compound, space group, case, expt., method, remark, result
cubic RuNiAl₂, Fm-3m, "Al_Ru⁰ center, 32-atom cell", -, LDA (VWN), -, density of states within about 0.4 eV of the Fermi level 0.406 states/eV per atom
InP, -, -, "a = 5.869 Å (zincblende, table headed low temperature), density 4.8 g/cm³ (given as specific gravity)", GGA-PBEsol, -, lattice constant a 5.879 Å; density 4.765 g/cm³; mean distance to the nearest neighbour 2.546 Å; mean distance from In to its 4 nearest neighbours 2.546 Å
orthorhombic ordered PdSi₀.₅Ge₀.₅, Pmc2₁, "Bi_Ge center, 12.5% Bi", -, r²SCAN, -, density of states within about 0.4 eV of the Fermi level 0.286 states/eV per atom
hexagonal ReFe₃, P6₃/mmc, "(0001) surface plane, 6.0 Å film", -, GGA-PBE, doubtful, calculated band gap 0.00 eV
tetragonal Zr₃GeO₈, I-42m, -, -, r2SCANh, -, calculated widest gap near the Fermi level 5.563 eV; calculated gap between filled and empty levels 5.563 eV
AlSb, -, "(110) surface plane, 13.2 Å film", -, GGA-PBE, -, mean distance to the nearest neighbour 2.686 Å; distance between the film's outermost nuclei 11.56 Å; shortest distance between two atoms 2.668 Å
tetragonal Ru₃IrNi₂Al₆, P4mm, "V_Al⁰ center (next to 6 Al, 2 Ir, 2 Ni and 4 Ru), 24-atom cell", -, GGA-PBEsol, -, density of states within about 0.4 eV of the Fermi level 0.523 states/eV per atom
B2 CoAl, Pm-3m, "V_Co⁰ center, 32-atom cell, Co-rich", -, PET-OMat-S (machine-learned potential), -, defect formation energy 1.39 eV
trigonal ordered Cd₀.₂₅Mg₀.₂₅Zn₀.₅S, P3m1, "V_Zn⁰ center (site 1 of 2), 32-atom cell", -, LDA, "doubtful: the moment doesn't fit the electron count, so bands are partly filled on this k-mesh", net spin moment of the cell 1.529 μB; largest spin moment on one atom 0.338 μB
hexagonal ZrRu₂, P6₃/mmc, "V_Zr⁰ center, 36-atom cell, Ru-rich", -, GGA-PBEsol, -, defect formation energy 2.89 eV
antifluorite Mg₂Ge, Fm-3m, -, formation enthalpy -27.53 kcal/mol (298 K), GGA-PBE, -, energy of formation -0.21 eV per atom
thenardite (Na2SO4), Fddd, "(001) surface, 9.4 Å film", -, GGA-PBE, -, surface energy 0.29 J/m²
SrSi₂, -, "(001) surface slab, about 8 Å thick, with Ge for the outermost Si", -, GGA-PBEsol, -, density of states within about 0.2 eV of the Fermi level 0.635 states/eV per atom
monoclinic ordered Ge₀.₂₅Si₀.₇₅, C2, "(100) surface plane, 13.5 Å film, hydrogen-capped", -, GGA-PBE, -, distance between the film's outermost nuclei other than H 11.39 Å; shortest distance between two atoms other than H 2.314 Å
MgZnCl4, C2/m, -, -, PBE+D3(BJ), -, volume 21.6 Å³ per atom
CdCl₂, -, nanosheet, -, HSE, -, electron affinity 3.73 eV